compound & space group & theory & inverse range of the dielectric screening [Å⁻¹] \\
\hline
I$_{2}$Pb & Pmmn, orthorhombic & a fit to the RPA's screening (on r²SCAN's bands) & 1.09 \\